Simulation summary

DFT-r2SCAN predicts that IrNi [Cmmm] has a mass per unit volume of 16.12 g/cm³, a mean nearest-neighbour (NN) spacing of 2.533 Å, a lattice parameter along the a axis of 2.674 Å, a length of lattice vector b of 4.493 Å, a lattice parameter c of 4.303 Å and an average Ni-site bond length (10 nearest neighbors) of 2.594 Å.